tetragonal NaCd₂GaO₄ (I4̄2m), neutral sodium vacancy defect (VNa), 40-atom cell / DFT-HSE06 / computed largest energy gap near the Fermi level: 2.283 eV / computed electronic gap between occupied and empty levels: 0.000 eV / net spin magnetization integrated over the cell: 1 μB / max. atomic spin moment m_s: 0.126 μB
CdHgS2 (I-42d), neutral S vacancy, 32-atom cell / evGW0@PBEsol / computed largest energy gap near the Fermi level: 1.478 eV / computed electronic gap between occupied and empty levels: 1.478 eV